Rb2Se3O7 (P-1); DFT-r2SCAN; mean Bader basin volume (Rb) 27.0 Å³; mean Bader basin volume (Se) 16.5 Å³; mean Bader basin volume (O) 17.6 Å³
GaZnLi2 (F-43m); DFT-r2SCAN; mean Bader basin volume (Li) 3.5 Å³; mean Bader basin volume (Zn) 22.8 Å³; mean Bader basin volume (Ga) 27.0 Å³
NiCoFeV (Pmmm); DFT-r2SCAN; mean Bader basin volume (V) 9.4 Å³; mean Bader basin volume (Fe) 11.4 Å³; mean Bader basin volume (Co) 12.1 Å³; mean Bader basin volume (Ni) 12.3 Å³
rhombohedral Fe17Y2N3; DFT-r2SCAN; mean Bader basin volume (Y) 14.3 Å³; mean Bader basin volume (Fe) 12.6 Å³; mean Bader basin volume (N) 10.3 Å³
Ba5As9 (Fdd2); r2SCAN+rVV10; mean Bader basin volume (Ba) 28.3 Å³; mean Bader basin volume (As) 31.3 Å³
InHo (Pm-3m); DFT-r2SCAN; mean Bader basin volume (Ho) 19.4 Å³; mean Bader basin volume (In) 32.0 Å³
Au2Ba6NS (P21/c); r2SCAN+rVV10; mean Bader basin volume (Ba) 32.4 Å³; mean Bader basin volume (Au) 49.4 Å³; mean Bader basin volume (N) 20.3 Å³; mean Bader basin volume (S) 33.9 Å³
Ir7Ru3Fe2 (Fmmm); DFT-r2SCAN; mean Bader basin volume (Fe) 9.4 Å³; mean Bader basin volume (Ru) 13.2 Å³; mean Bader basin volume (Ir) 15.3 Å³
AgNiSc3 (Fmmm); DFT-r2SCAN; mean Bader basin volume (Sc) 13.2 Å³; mean Bader basin volume (Ni) 27.4 Å³; mean Bader basin volume (Ag) 30.9 Å³
Pt8PdB5 (C2/m); DFT-r2SCAN; mean Bader basin volume (Pd) 15.9 Å³; mean Bader basin volume (Pt) 16.7 Å³; mean Bader basin volume (B) 6.1 Å³
C17H14N2O3 (P-1); r2SCAN+rVV10; mean Bader basin volume (C) 10.0 Å³; mean Bader basin volume (H) 5.2 Å³; mean Bader basin volume (O) 17.5 Å³; mean Bader basin volume (N) 15.1 Å³
Ba3Te2S (Immm); r2SCAN+rVV10; mean Bader basin volume (Ba) 29.3 Å³; mean Bader basin volume (Te) 54.0 Å³; mean Bader basin volume (S) 41.5 Å³
HgCaNa2F6 (R3); DFT-r2SCAN; mean Bader basin volume (Na) 8.1 Å³; mean Bader basin volume (Ca) 12.0 Å³; mean Bader basin volume (Hg) 19.1 Å³; mean Bader basin volume (F) 16.4 Å³
ZrNCl (R-3m); r2SCAN+rVV10; mean Bader basin volume (Zr) 11.1 Å³; mean Bader basin volume (N) 13.2 Å³; mean Bader basin volume (Cl) 27.6 Å³
BiAgO3 (C2/m); DFT-r2SCAN; mean Bader basin volume (Ag) 19.9 Å³; mean Bader basin volume (Bi) 13.3 Å³; mean Bader basin volume (O) 14.4 Å³
Ra3CoN3 (P63/m); DFT-r2SCAN; mean Bader basin volume (Ra) 34.4 Å³; mean Bader basin volume (Co) 14.7 Å³; mean Bader basin volume (N) 18.3 Å³
Fe3At8 (C2/m); r2SCAN+rVV10; mean Bader basin volume (Fe) 14.8 Å³; mean Bader basin volume (At) 48.5 Å³
In6Pd (P4/mmm); DFT-r2SCAN; mean Bader basin volume (Pd) 21.7 Å³; mean Bader basin volume (In) 25.0 Å³
ScCu2Si2 (I4/mmm); DFT-r2SCAN; mean Bader basin volume (Sc) 11.3 Å³; mean Bader basin volume (Cu) 13.5 Å³; mean Bader basin volume (Si) 17.1 Å³
Cu3BaLi4F12 (Im-3); r2SCAN+U; mean Bader basin volume (Li) 2.9 Å³; mean Bader basin volume (Ba) 20.0 Å³; mean Bader basin volume (Cu) 10.0 Å³; mean Bader basin volume (F) 12.6 Å³
Zn2Rh4ZrSi (P4/mmm); DFT-r2SCAN; mean Bader basin volume (Zr) 12.1 Å³; mean Bader basin volume (Rh) 16.8 Å³; mean Bader basin volume (Zn) 11.0 Å³; mean Bader basin volume (Si) 10.9 Å³
Sc4Ni2IrCu (R-3m); DFT-r2SCAN; mean Bader basin volume (Sc) 10.6 Å³; mean Bader basin volume (Ni) 19.9 Å³; mean Bader basin volume (Ir) 26.9 Å³; mean Bader basin volume (Cu) 20.6 Å³
NaMnGe2O6 (C2/c); r2SCAN+U; mean Bader basin volume (Na) 8.1 Å³; mean Bader basin volume (Mn) 8.0 Å³; mean Bader basin volume (Ge) 7.6 Å³; mean Bader basin volume (O) 14.2 Å³
AlFeMnS4 (P4122); DFT-r2SCAN; mean Bader basin volume (Mn) 13.5 Å³; mean Bader basin volume (Fe) 10.0 Å³; mean Bader basin volume (Al) 4.7 Å³; mean Bader basin volume (S) 25.3 Å³